First-principles data

When Sn-doped polar orthorhombic (Pca2_1) Hf0.5Zr0.5O2 with Sn on 6.25% of the cation sites and uncompensated vacancies on 3.12% of the O sites (at zero stress, one Hf15Zr15Sn2O62 SQS realization, spatially uniform switching, roles of polar and spacer layers exchanged) is calculated with DFT (LDA) (remark: not checked against measurements), the switching barrier is 64.7 meV per formula unit, the energy of the reversed state relative to the start, with the dopants left in place is 44.9 meV per formula unit and the spontaneous polarization (half the charge switched along c) is 51.9 μC/cm². When the reaction Ge2H6(g) + Cl* → GeH3* + GeH3Cl(g) (exchange with a surface group; the two bonds swap partners) at a surface Ge atom next to Ge on Si(001) surface with a 2×1 surface unit cell and Cl termination (2.36 nm² surface cell) is calculated with rev-vdW-DF2//r²SCAN+rVV10 (remark: not checked against measurements; includes a rearrangement after desorption), the desorption energy of the gaseous product is -0.15 eV. We ran PBEsol on r²SCAN+rVV10 geometries on a substrate-free Hf0.5Zr0.5O2 film with a thickness of 6 cation layers, cut parallel to the (111) plane of the polar Pca21 crystal (2 OH⁻ attached to the positive polar surface and 2 H⁺ to the negative one per 91 Å², 1×2 in-plane supercell, polar c axis, Hf planes alternating with Zr planes) (remark: not checked against measurements; sensitive to the arrangement of H) and found that its vacuum level at the polarization's positive face minus that at its negative face is 0.59 eV. We ran LAK on r²SCAN geometries on an O atom (bonded to 3 In and 1 Ga; 3.34 Å from the defect) at interstitial H (charge +1; as a hydroxyl; nearest metals Ga at 2.5 Å, Ga at 2.6 Å, Ga at 2.7 Å, In at 2.8 Å and Zn at 2.8 Å) in amorphous phase of InGaZnO4 (270 K/ps quench) (remark: such values missed their lab check; a learned potential made the glass) and found that its quadrupole coupling C_Q of ¹⁷O is 1.61 MHz. When a F substitutional on N paired with interstitial H (F_{N}–H_{i}) in wurtzite GaN (charge +1, C1 symmetry, atom: the defect's H, with 2 Ga and 1 F as neighbours) is calculated with DFT-r2SCAN, the single-atom (Einstein) wavenumber (stiffest axis, with all other atoms held) is 1882 cm-1, the single-atom (Einstein) wavenumber (middle axis, with all other atoms held) is 1020 cm-1 and the single-atom (Einstein) wavenumber (softest axis, with all other atoms held) is 754 cm-1. We ran DFT-PBEsol on Mg-doped polar orthorhombic Hf0.5Zr0.5O2 (Pca2₁) with Mg on 3.12% of cation sites and charge-compensating vacancies on 1.56% of O sites ((001)-oriented film at +2% epitaxial strain, biaxial, one Zr16Hf15MgO63 special quasirandom structure, uniform switching in which polar layers become spacers and vice versa) (remark: not checked against measurements) and found that its switching barrier is 15.7 meV per formula unit, its energy of the reversed state relative to the start, with the dopants left in place is 11.4 meV per formula unit and its spontaneous polarization (half the charge switched along c) is 43.4 μC/cm². We ran r²SCAN on r²SCAN+rVV10 geometries on one H2 molecule in a-SiN:H ([H] = 20 at.%, cell composition Si44N62H26) (energetically preferred site in one glass model, centered 2.37 Å from the nearest atom of the unperturbed network, closest approach H–H at 2.38 Å) (remark: not checked against measurements; the glass is a bond-switching model) and found that its solution energy (from the free gas, negative if bound) is -0.07 eV. We ran DFT-r2SCAN on a Ga atom (bonded to 5 O; 3.15 Å from the defect) at an O vacancy (charge +2; the missing O was bonded to 2 In and 1 Ga; nearest metals Ga at 2.4 Å, In at 2.6 Å, Ga at 3.2 Å, In at 3.3 Å and Zn at 3.4 Å) in amorphous In-Ga-Zn-O (In:Ga:Zn = 3:1:2) (remark: not checked against measurements; a learned potential made the glass; without the cell's charged background, about 0.2 eV higher per unit of positive charge; with the core hole its sign may differ) and found that its initial-state Ga 1s binding-energy shift (relative to its element's mean in the defect-free film) is 0.38 eV and its initial-state Ga 1s binding-energy shift (relative to the same atom without the defect) is 0.07 eV. When CH3NCH* → CH3N* + CH* on W(110) is calculated with harmonic transition-state theory on optB88-vdW//rev-vdW-DF2 (remark: the same calculation in rev-vdW-DF2 missed its lab check on barriers), the log10 of the forward rate constant in s⁻¹ (200 °C) is 7.8, the log10 of the forward rate constant in s⁻¹ (300 °C) is 8.7, the log10 of the forward rate constant in s⁻¹ (400 °C) is 9.4 and the log10 of the backward rate constant in s⁻¹ (300 °C, per site at unit coverages) is -3.5. When Mg interstitial at the 90° Shockley partial dislocation in Si (Fd-3m, no. 227) (Burgers vector 1/6⟨112⟩, line along ⟨110⟩, glide plane (111), core structure: glide set, with the double-period reconstruction, one defect per 15.4 Å of line) is calculated with HSE06 on r²SCAN geometries (remark: the same calculation in r2SCAN missed its lab check), the binding energy to the dislocation (positive if they attract, Fermi level 0.09 eV above the valence band) is 0.71 eV and the binding energy to the dislocation (positive if they attract, Fermi level 0.97 eV above the valence band) is 1.22 eV. When the reaction Al* + 3 F* + 2 H2(g) → Al vacancy + AlH2F(g) + 2 HF(g) at a top Al atom (originally bonded to 2 O and 2 F) on amorphous Al2O3 with 7.2 F per nm² (1.11 nm² cell) is calculated with r²SCAN+rVV10 (remark: this method missed its lab check on which materials etch; one patch of a glass that a learned potential made; the surface is metastable, as it has a lower form), the overall reaction energy per atom removed is 6.79 eV. When N,N-dimethylsilylamine adsorbed on clean Mo(110) (non-dissociative adsorption, θ = 0.89 nm⁻²) is calculated with r²SCAN+rVV10 (remark: at best metastable, as a reacted form is lower in r2SCAN+rVV10), the net Bader charge on the adsorbate is -0.66 e and the work function change on adsorption is -0.64 eV.